First-principles data

With LAK on r2SCAN geometries, we obtain for an O atom (bonded to 2 Ga and 1 Zn; 3.10 Å from the defect) at interstitial H (charge +1; as a hydroxyl; nearest metals Ga at 2.3 Å, Zn at 2.4 Å, Zn at 2.5 Å, Ga at 2.6 Å and Zn at 3.2 Å) in a-InGaZnO₄ cooled at a rate of 3 × 10¹² K/s (remark: such values missed their lab check; a learned potential made the glass) a ¹⁷O quadrupolar coupling constant C_Q of 4.39 MHz.
With PBEsol on HSE06 geometries, we obtain for an Au dopant on a Zn site (Au_Zn) in zincite (ZnO) (charge 0, spin 1/2, about Cs symmetry, nucleus: O with 4 Zn at 1.98 Å, 3.23 Å from the atom with the most spin) a ¹⁷O CQ of -0.49 MHz and a spin density integrated over the atom's Voronoi cell of 0.009 electrons.
With r²SCAN, we obtain for Hf₀.₅Zr₀.₅O₂:La,Y (P21/c monoclinic), La on 3.12% and Y on 3.12% of cation sites, compensating vacancies on 1.56% of O sites (stress-free, one quasi-random Hf15Zr15LaYO63 cell) (remark: not checked against measurements) a total energy relative to the ferroelectric orthorhombic phase (Pca21) of -37.0 meV per formula unit.
With RPBE//r2SCAN+rVV10, we obtain for the reaction SiH2Cl2(g) → SiHCl2* + H* (dissociative adsorption; SiHCl2 goes to the Ge atom and H to the Si atom) at the two atoms of one dimer (bare Si and bare Ge) on bare Si₀.₇₅Ge₀.₂₅(001)-2×1 surface, epitaxially strained to silicon (−1.0%) (2.36 nm² cell) (remark: r2SCAN+rVV10 missed its lab check on barriers; one random arrangement of the alloy) a surface reaction barrier from the adsorbed reactant, E_act of 0.49 eV, a transition-state energy relative to the separated reactants of 0.67 eV, a reverse activation barrier Ea(rev) of 1.79 eV and an overall reaction barrier, maximum energy rise from any state to a subsequent state of 0.67 eV.
Calculations on one N atom replacing one O atom in amorphous In-Ga-Zn oxide (In:Ga:Zn atomic ratio 3:1:2) (Fermi level at the conduction band minimum, against ½N2 and ½O2) with HSE (remark: a learned potential made the glass; not checked against measurements, and a related check on crystals missed) yield a site-to-site standard deviation of the formation energy in charge state +1 of 0.48 eV and a site-to-site standard deviation of the formation energy in charge state -1 of 0.47 eV.
Calculations on an O atom (bonded to 2 In and 2 Ga; 3.69 Å from the defect) at interstitial H (charge +1; as a hydroxyl; nearest metals Ga at 2.5 Å, Zn at 2.7 Å, In at 2.8 Å, Ga at 3.4 Å and Ga at 3.4 Å) in amorphous mixed oxide of indium, gallium and zinc in the atomic proportions 1:3:2 with HSE06 on r2SCAN geometries (remark: such values missed their lab check; a learned potential made the glass) yield a ¹⁷O quadrupolar coupling constant C_Q of 1.49 MHz.
Calculations on the Σ9 (110) twist grain boundary in fcc Ir with RPBE (remark: not checked against measurements; the cut leaves faces that lie above the crystal's plain ones) yield a work of separation of 3.66 J m-2.
With r2SCAN + a Boltzmann size-effect model, we obtain for YCo₂Si₂ (No. 139) ((100) top surface, current in that plane and perpendicular to [010], single crystal with fully diffuse surfaces) (remark: not checked against measurements; its bulk resistivity comes from a calculation that missed its lab check) a thin-film resistivity at 295 K and 5 nm thickness of 15.5 μΩ cm, a thin-film resistivity at 295 K and 10 nm thickness of 11.8 μΩ cm and a thin-film resistivity at 295 K and 20 nm thickness of 9.81 μΩ cm.